Computed values

With PBE0-D3(BJ)/SMD//B3LYP-D4, we obtain for the aqueous cleavage of the Y-O bond of Y(OH)2(H2O)-OY(OH)2(H2O) (a cluster model of Y2O3) by HF with H3O⁺ (3 further explicit waters, etchant at 1 mol/L, its parts already together, a path on which the metal first binds the new group) (remark: this method missed its lab check; rough, as its top isn't a saddle; the metal has fewer neighbors than in many solids, so may react far more easily than its film; the metal may hold too few waters; ωB97M-V's barriers on metals are below measured ones; forms with a further bridge, which can be much lower, were left out) a ΔG‡(25 °C, largest rise from reactants or any earlier minimum) of 32.1 kJ/mol and a log10 of the per-bond transition state theory rate in s⁻¹ at 25 °C with 1 M preformed etchant complex of 7.2.
With LC-ωPBE-D3(BJ)/SMD//B3LYP-D4, we obtain for aqueous-phase rupture of the Si–O linkage by H2O, facilitated by H3PO4, in gallium silicate modeled as the cluster Si(OH)3-OGa(OH)2(H2O) (3 additional explicit H₂O, etchant at 1 mol L⁻¹, alternative pathway (associative) rather than the lowest found) (remark: this method missed its lab check; the metal has fewer neighbors than in many solids, so may react far more easily than its film; the metal may hold too few waters; forms with a further bridge, which can be much lower, were left out) a ΔG‡(25 °C, largest rise from reactants or any earlier minimum) of 77.6 kJ/mol.
Calculations on the oxidation of the Si–Ge bond in SiH2(GeH3)-GeH3 (a cluster model of SiGe) by aqueous H2O2 in the presence of HF (one-step oxidation mechanism, with 3 additional explicit waters, etchant as a preformed complex at 1 M) with ωB97M-V/SMD//B3LYP-D4 (remark: this method missed its lab check; ωB97M-V's barriers for Ge and SiGe are far above those from measured etch rates) yield a ΔG‡(25 °C, largest rise from reactants or any earlier minimum) of 133.3 kJ/mol and a log10 of the per-bond transition state theory rate in s⁻¹ at 25 °C with 1 M preformed etchant complex of -10.6.
Calculations on the aqueous cleavage of the Si-N bond of SiH(OH)2-NHSiH3 (a cluster model of silicon nitride) by F⁻ (3 further explicit waters, etchant at 1 mol/L, an alternative to the lowest path found, associative path) with ωB97M-V/SMD//B3LYP-D4 (remark: this method missed its lab check; ωB97M-V's Si-N barriers are far below those from measured etch rates) yield a ΔG‡(25 °C, largest rise from reactants or any earlier minimum) of 69.4 kJ/mol.
Calculations on Sn–O bond cleavage in Sn(OH)3-OSn(OH)3 (a cluster model of SnO2) by F⁻ in aqueous solution (1 M etchant, 3 more waters treated explicitly, bond from the metal to the incoming group forms first) with LC-ωPBE-D3(BJ)/SMD//B3LYP-D4 (remark: this method missed its lab check; another path, with a much lower barrier, may be taken instead; the metal has fewer neighbors than in many solids, so may react far more easily than its film; the metal may hold too few waters; ωB97M-V's barriers on metals are below measured ones; forms with a further bridge, which can be much lower, were left out) yield a ΔG‡(25 °C, largest rise from reactants or any earlier minimum) of 39.8 kJ/mol and a log10 of the per-bond transition state theory rate in s⁻¹ at 25 °C in 1 M etchant of 5.8.
With r2SCAN-D4/SMD//B3LYP-D4, we obtain for the aqueous cleavage of the Ge-Ge bond of Ge(GeH3)(OH)2-GeH3 (a cluster model of germanium) by HF with H3O⁺ (3 further explicit waters, etchant at 1 mol/L, its parts already together, associative path) (remark: this method missed its lab check; ωB97M-V's barriers for Ge and SiGe are far above those from measured etch rates) a ΔG‡ at 25 °C (maximum rise in G from the reactants or any prior on- or off-path minimum) of 138.9 kJ/mol and a log10 of the per-bond transition state theory rate in s⁻¹ at 25 °C with 1 M preformed etchant complex of -11.5.
Calculations on Si-N bond breaking by HF (aqueous, SiO_xN_y cluster model Si(OSiH3)3-NHSiH3) (3 additional explicit H₂O, etchant at 1 mol L⁻¹, alternative pathway (associative) rather than the lowest found) with r2SCAN-D4/SMD//B3LYP-D4 (remark: this method missed its lab check; ωB97M-V's Si-N barriers are far below those from measured etch rates) yield a ΔG‡(25 °C, largest rise from reactants or any earlier minimum) of 58.9 kJ/mol.
With PBE0-D3(BJ)/SMD//B3LYP-D4, we obtain for the aqueous cleavage of the Si-O bond of SiF3-OSi(OH)3 (a cluster model of SiO2) by two HF (3 further explicit waters, etchant at 1 mol/L, its parts already together, an alternative to the lowest path found, associative path) (remark: this method missed its lab check) a ΔG‡(25 °C, largest rise from reactants or any earlier minimum) of 36.4 kJ/mol.